DFT results

With r²SCAN, we obtain for LaNi₈Sc₃ (space group No. 156) a free-carrier plasma energy without interband screening of 2.38 eV, a minimum unscreened plasma energy over polarizations of 2.05 eV, a ħω of the lowest plasmon of 10.95 eV, a −ε′/ε″ (633 nm) of 0.16, a solar absorptivity of the opaque material of 37 % and a daylight transmittance of a 10 nm film of 18 %.